Computed values

r²SCAN gives one N atom captured by the Mo monovacancy in Mo3Si [Pm-3n] (remark: not checked against measurements) a base-10 logarithm of the number of vacancies per host atom needed to bind half of the nitrogen atoms at 100 °C of -24.5, a base-10 logarithm of the number of vacancies per host atom needed to bind half of the nitrogen atoms at 400 °C of -13.8 and a base-10 logarithm of the number of vacancies per host atom needed to bind half of the nitrogen atoms at 800 °C of -8.8.
r²SCAN predicts that one N atom captured by the Ta monovacancy in CTa2 [P-3m1] (remark: not checked against measurements) has a base-10 logarithm of the number of vacancies per host atom needed to bind half of the nitrogen atoms at 100 °C of -18.0, a base-10 logarithm of the number of vacancies per host atom needed to bind half of the nitrogen atoms at 400 °C of -10.4 and a base-10 logarithm of the number of vacancies per host atom needed to bind half of the nitrogen atoms at 800 °C of -6.9.
PBEsol on rescaled r2SCAN geometries predicts that one N atom captured by the Ru monovacancy in O2Ru [P42/mnm] (remark: not checked against measurements; run without spin, though r2SCAN would give the crystal moments) has a base-10 logarithm of the number of vacancies per host atom needed to bind half of the nitrogen atoms at 100 °C of -36.1, a base-10 logarithm of the number of vacancies per host atom needed to bind half of the nitrogen atoms at 400 °C of -19.9 and a base-10 logarithm of the number of vacancies per host atom needed to bind half of the nitrogen atoms at 800 °C of -12.3.